Simulation summary

At the r²SCAN with HSE06 band edges level, an Al substitutional on Sn in Ca₆SnO₈ (No. 225) (remark: further charges may be stable) shows a (-/0) defect level above the top of the valence band of 1.62 eV and a (-/0) defect level below the bottom of the conduction band of 3.29 eV.